Compound & Case & Functional & Remark & Momentum transfer cross-section σ$_{mt}$ at a collision energy of 100 eV [Å²] & Momentum transfer cross-section σ$_{mt}$ at a collision energy of 300 eV [Å²] & Momentum transfer cross-section σ$_{mt}$ at a collision energy of 1000 eV [Å²] & Momentum transfer cross-section σ$_{mt}$ at a collision energy of 3000 eV [Å²] \\
\hline
an isolated pair of neutral Fe and Pd atoms & lowest electronic state found, classical scattering by the repulsive part of the potential, by centre-of-mass energy & scalar-relativistic LDA & not checked against measurements & 3.79 & 2.42 & 1.37 & 0.744 \\
Ge + Bi system (two neutral atoms in free space) & energy: CM frame, scattering: classical, potential: repulsive part, state: lowest found & scalar-relativistic r2SCAN & not checked against measurements & 4.98 & 3.24 & 1.86 & 1.02 \\
Se + Bi system (two neutral atoms in free space) & energy: CM frame, scattering: classical, potential: repulsive part, state: lowest found & scalar-relativistic PBE0 & not checked against measurements & 5.31 & 3.40 & 1.94 & 1.06 \\
an isolated pair of neutral Kr and Cs atoms & lowest electronic state found, classical scattering by the repulsive part of the potential, by centre-of-mass energy & scalar-relativistic CCSD(T) & not checked against measurements & 6.18 & 3.60 & 1.88 & 0.982 \\